HSE06 run on RhTiSbO6 (P42nm) finished: calculated smallest direct gap = 2.84 eV
HSE06 run on SnAg2BaSe4 (I222) finished: calculated smallest direct gap = 1.23 eV